First-principles data

r2SCAN-D4/SMD//B3LYP-D4 gives Si–Si oxidation by HO2⁻(aq) in silicon modeled as the Si(SiH3)F2-SiH3 cluster (4 further explicit waters, etchant at 1 mol/L, multistep oxidation) (remark: this method missed its lab check; the change with temperature is unreliable; a deeper minimum may come first, from which it would be higher) a log10 of the per-bond transition state theory rate in s⁻¹ at 80 °C in 1 M etchant of 8.7.

DD-PBE0 + transition-state theory with r2SCAN prefactors predicts that H_O (one H on an O site) in amorphous In-Ga-Zn oxide with In:Ga:Zn = 4:2:3 (mean over sites) (remark: a learned potential made the glass; not checked against measurements; in r2SCAN it would probably ionise first at some sites) has a log10 rate constant (s⁻¹) at 100 °C for M–H → M′–H transfer over the lowest barrier, q = +1 of -9.7, a log10 rate constant (s⁻¹) at 250 °C for M–H → M′–H transfer over the lowest barrier, q = +1 of -3.1 and a log10 rate constant (s⁻¹) at 400 °C for M–H → M′–H transfer over the lowest barrier, q = +1 of 0.5.

LAK on r2SCAN geometries predicts that an O atom (bonded to 2 In and 1 Zn; 3.71 Å from the defect) at an O vacancy (charge 0; the missing O was bonded to 1 In and 3 Zn; nearest metals In at 1.8 Å, Zn at 1.9 Å, Zn at 2.1 Å, Zn at 2.7 Å and Zn at 3.7 Å) in non-crystalline In–Ga–Zn oxide with [In]:[Ga]:[Zn] = 5:1:6 (remark: such values missed their lab check; a learned potential made the glass; the sign means little, as η is near 1) has a ¹⁷O quadrupolar coupling constant C_Q of -4.39 MHz.

HSE06 on r2SCAN geometries predicts that an O atom (bonded to 3 In at 2.02 to 2.16 Å) in a-In-Zn-O (cation ratio In:Zn = 5:1) (defect-free, quenched sample 7) (remark: such values missed their lab check; a learned potential made the glass) has a ¹⁷O quadrupolar coupling constant C_Q of 5.42 MHz.